First-principles data

DFT (PBEsol) predicts that F migration by the interstitial mechanism in HfO2 [Pca21] (path: the lowest for long-range travel along one line, charge -1) (remark: not checked against measurements) has a minimum eigenvalue of ΔPij = Pij(saddle) − ⟨Pij(ground state)⟩, averaged over orientations, P being the elastic dipole tensor (positive for expansion) of -8.7 eV, an intermediate principal value of the saddle-point elastic dipole tensor relative to the orientation-averaged ground state (positive = expansive) of -0.4 eV and a largest eigenvalue of ΔPij = Pij(saddle) − ⟨Pij(ground state)⟩ averaged over orientations (positive for lattice expansion) of 10.4 eV.